First-principles data

Q: What does GGA-PBE give for a two-dimensional structure of BaBi2Te4?
A: The IP is 5.71 eV.

Task: estimate the optB86b-vdW result for a two-dimensional structure of MoSe2.
Answer: IP 5.49 eV

Task: estimate the vdW-DF-cx result for a two-dimensional structure of CaI2 (on the lattice of PbI2).
Answer: IP 6.57 eV

Task: estimate the GGA-PBE result for a sheet of Bi2Te2S (+4% biaxial strain in its plane).
Answer: IP 5.70 eV

Task: estimate the revTPSS result for a two-dimensional structure of GaS.
Answer: IP 6.36 eV

Q: What does LDA give for a two-dimensional structure of Sb2Se3?
A: The IP is 5.36 eV.

Q: What does PBEsol+D3 give for a sheet of As2Te3?
A: The IP is 4.47 eV.

Task: estimate the LDA result for a two-dimensional structure of ScSbSe2Te.
Answer: IP 5.82 eV